Calculated properties

r2SCAN with HSE06 band edges run on anatase TiO2 (space group I41/amd), Cl on O's site, with the pure elements as reservoirs (remark: not converged with the cell's size; not checked against measurements) finished: defect formation enthalpy with the Fermi energy at midgap = 2.08 eV, most stable charge state with the Fermi level at midgap = 1 e
rev-vdW-DF2 run on SiClOCH3 adsorbed on Si-terminated NbSi2(10-12) finished: shortest O–Nb bond length between adsorbate and surface = 2.47 Å, shortest Si–Nb bond length between adsorbate and surface = 2.47 Å, shortest bond from adsorbate Si to surface Si = 2.54 Å, d(C–H) in the adsorbate = 1.10 Å, d(C–O) in the adsorbate = 1.45 Å, d(O–Si) in the adsorbate = 1.70 Å
HSE06 run on monoclinic hafnium oxide, H–C defect pair (H_i–C_O), most stable geometry for each charge state (remark: not checked against measurements) finished: V_rel (q = -1, EF = VBM) = 6.2 Å³, relaxation volume ΔV_rel of the -1 charge state, Fermi energy at the conduction band edge = 6.2 Å³, dΔE_f/dε for (001) in-plane biaxial strain (positive in tension), q = -1, εF = 0 at the VBM = -102 meV/%, slope of defect formation energy vs. tensile strain, uniaxial stress along [100], charge -1, Fermi level at the valence band edge = -50 meV/%
detailed balance with unit sticking on r2SCAN+rVV10//rev-vdW-DF2 run on BH2OC(CH3)(CHC(CH3)(O)) adsorbed on Ru(10-11) (remark: the same calculation in rev-vdW-DF2 missed its lab check on binding energies; some starts fell apart, so it may be short-lived) finished: log10 of the rate constant for desorption in s⁻¹ at 200 °C = -18.7, log10 of the rate constant for desorption in s⁻¹ at 300 °C = -12.2, log10 of the rate constant for desorption in s⁻¹ at 400 °C = -7.6
HSE06 run on tungstenite (tungsten disulfide) (space group P63/mmc), C interstitial defect (remark: a lower state may be missing; this method missed its lab check) finished: maximum stable charge state, q_max = 0.00 e, lowest stable charge state q = -2 e
r2SCAN+rVV10 run on β-Ga2O3(100) slab in vacuum (4 cation layers, bulk space group C2/m), orientation given in the axes of a 12.2 × 3.0 × 5.8 Å cell, both faces clean (remark: not checked against measurements) finished: specific surface energy (mean of both faces) = 0.88 J/m^2, energy relative to the bulk β (C2/m) phase = 243.5 meV per cation, size of the vacuum-level shift from one face to the other = 0.01 eV
HSE06-D3(BJ) on r2SCAN+rVV10 geometries run on one Ar atom on free-standing monolayer 1H-MoS2 with one Mo vacancy (remark: r2SCAN+rVV10 missed its lab check on the few such cases measured; partly strain, at r2SCAN+rVV10's lattice constant) finished: saddle-point energy for passage through the sheet, referenced to the gas phase = 3.72 eV
LC-ωPBE-D3(BJ)/SMD//B3LYP-D4 run on In(OH)2(H2O)–PH2 + H2O (aqueous In–P cleavage, InP cluster model), +4 explicit H2O, pure H2O, hydrolysis (remark: this method missed its lab check; no saddle was found, so a constrained structure stands in for it; includes the metal's uptake of water; the metal may hold too few waters) finished: ΔG(isolated reactants → transition state 2) for cleavage of the In–P bond at 25 °C = 103.6 kJ mol⁻¹
LAK on r2SCAN geometries run on amorphous In-Ga-Zn oxide (In:Ga:Zn = 1:3:6), In atom (neighbours O at 2.07, 2.07, 2.12, 2.13 and 2.20 Å; nearest metal Zn at 3.18 Å; 5.12 Å from the defect) at an O vacancy (charge +1; the missing O was bonded to 2 Ga and 1 Zn; nearest metals Ga at 1.1 Å, Ga at 2.1 Å, Zn at 2.4 Å, Zn at 3.1 Å and Zn at 3.6 Å) (remark: a learned potential made the glass; this form is never the stable one in HSE06) finished: site-projected s spin magnetisation (PAW sphere) = 0.001 electrons, p component of the local spin magnetization in the PAW sphere = 0.001 electrons, d contribution to the atomic spin moment inside the PAW sphere = 0.001 electrons
PBEsol ΔSCF on r2SCAN+rVV10 geometries run on bare, unpassivated (0001) surface of the α polymorph of Al2O3, C atom (in C5HF6O2; bonded to 3 F and C; one of 2 alike) of reacted hexafluoroacetylacetone (enol) (split into C5HF6O2 (on Al) and H (on O)), adsorbate coverage of 0.73 per nm² (remark: its lab check passed, but had no case like this; other products may be lower; less sure, as electrons probably drifted into a level that the hole pulls down) finished: binding energy Eb of the carbon 1s level with respect to the vacuum level of the surface without adsorbates (calibrated to one measured line) = 297.80 eV
ωB97M-V without VV10//ωB97X-D3(BJ) run on gaseous V(O)Me3, name: trimethyloxovanadium (remark: not checked against measurements) finished: mean static electronic polarizability ⟨α⟩ = 12.4 Å³
rev-vdW-DF2//r2SCAN+rVV10 run on amorphous SiO2 with 4.1×10¹⁴ OH/cm², reaction [C2H3O2]* + Zr(NMe2)4 → NMe2* + [C2H3O2]Zr(NMe2)3 (Zr(NMe2)4 = tetrakis(dimethylamido)zirconium) at a full inhibitor layer of acetic acid (bound by AcOH + OH* → C2H3O2* + H2O; 3.4 per nm²), less one molecule per cell,, 1.45 nm² surface unit cell (remark: not checked against measurements; an unconfirmed saddle; one patch of a glass that a learned potential made; the slab has a lower form) finished: energy of the transition state with respect to the separated reactants = -0.49 eV, ΔE‡ (from the adsorbed state) = 0.31 eV
ωB97M(2) with measured sublimation enthalpies run on reaction Mo(acac)3(g) + 9/2 O2(g) → Mo(s) + 15 CO(g) + 21/2 H2(g), acac: acetylacetonate (remark: the same calculation in ωB97M-V missed its lab check) finished: heat of reaction at 298 K (ΔH) = -4.17 eV
r²SCAN run on Ge (Fd-3m) with B on 0.781% of the Ge sites (3.4×10²⁰ cm⁻³), periodic array of neutral dopants, at the undoped r2SCAN lattice, no spin-orbit coupling, conduction band edge taken at L (remark: not checked against measurements) finished: Fermi level position below the valence band maximum of the undoped host at the same hole concentration with a jellium background = 0.214 eV
PBEsol at r2SCAN's lattice run on zinc-blende SiGe (space group F-43m), P on Ge's site next to interstitial H, an ordered alloy, charge 0, C3v symmetry, local vibrational mode: the 3rd highest of 4, 2-fold degenerate finished: harmonic vibrational frequency (64-site supercell, single k-point) = 430 cm-1
r²SCAN run on In-Ga-Zn oxide (amorphous, 1:2:1 metal atomic ratio), Zn atom (bonded to 4 O; 2.75 Å from the defect) at an O vacancy (charge 0; the missing O was bonded to 3 Ga; nearest metals Ga at 1.6 Å, Ga at 1.8 Å, Ga at 2.4 Å, Zn at 2.7 Å and Ga at 3.5 Å) (remark: not checked against measurements; a learned potential made the glass; with the core hole its sign may differ) finished: initial-state ΔBE(Zn 1s) vs. the Zn mean in the defect-free film = 0.36 eV, defect-induced initial-state shift in the Zn 1s binding energy of the same atom = 0.44 eV